The Hg_Li defect in LiGaS2 [R3m] (1 in 7) was studied in DFT (PBE) (remark: doubtful), where its substitutional energy equals 2.4 eV. Within DFT (PBE), the (001) surface of PdNiGeSi [P2_1/m] (18.0 Å film) is found to have a work function φ of 4.6 eV.